Calculated properties

(001)-oriented monoclinic Mg₂Au₂Ag₃ surface (C2/m, #12), slab thickness = 12.9 Å
functional: DFT (r2SCAN)
surface energy: 1.07 J/m²

(112̄0)-oriented rhombohedral Au₂SnSb₂ surface (R3̄m, #166), slab thickness = 8.2 Å
functional: MS-B86bl
remark: doubtful: it includes the strain energy of another functional's geometry
surface energy: 0.53 J/m²

(112̄0)-oriented hexagonal V₄ZnGeC₂ surface (P6̄m2, #187), slab thickness = 5.9 Å
functional: DFT (PBEsol)
surface energy: 2.83 J/m²

(010)-oriented monoclinic Sc₂RhGeSi surface (C2/m, #12), slab thickness = 8.0 Å
functional: DFT (PBEsol)
surface energy: 2.07 J/m²

(112̄0)-oriented hexagonal SrPtAs surface (P6̄m2, #187), slab thickness = 8.5 Å
functional: MACE-MPA-0 (machine-learned potential)
surface energy: 0.89 J/m²

Ca4AgCuN2 (Amm2), (010) surface, 8.8 Å film
functional: r2SCAN+D3(BJ)
surface energy: 1.28 J/m²

(112̄0)-oriented rhombohedral CoCu₂Al surface (R3m, #160), slab thickness = 5.2 Å
functional: DFT (PBEsol)
surface energy: 1.80 J/m²

Hf4NbC5 (I4/m), (100) surface, 10.8 Å film
functional: DFT (r2SCAN)
surface energy: 2.53 J/m²